{"compound": "m-hafnium oxide", "system": "Ca_{Hf}-Ta_{Hf}, charge 0, spin 1/2, about C1 symmetry, nucleus: Ta with 7 O at 1.87 to 2.24 Å, part of the defect, 3.85 Å from the atom with the most spin", "method": "PBEsol on HSE06 geometries", "remark": "transition-metal guests' couplings missed their lab check; this charge is never the stable one; the PAW potential made test molecules' isotropic parts too large; the isotropic part lacks core polarization", "A_iso(¹⁸¹Ta) [MHz]": -1.08}
{"compound": "HZO", "space_group": "Pc", "system": "F_{O}-Ta_{Hf}, polar orthorhombic phase, Hf and Zr in alternate (001) planes, charge -1, spin 1/2, on the O site with 2 Hf and 2 Zr at a mean 2.19 Å, about C1 symmetry, nucleus: Ta with 6 O at 1.99 to 2.42 Å and 1 Zr at 2.91 Å, part of the defect and with the most spin", "method": "DFT-HSE06", "remark": "transition-metal guests' couplings missed their lab check; this charge is never the stable one; much of the isotropic part may be the PAW potential's error; the PAW potential made test molecules' isotropic parts too large; the orbital term is left out, and may be large; the isotropic part lacks core polarization; in a test radical the isotropic part was over 25% off the all-electron value", "A_iso(¹⁸¹Ta) [MHz]": -155}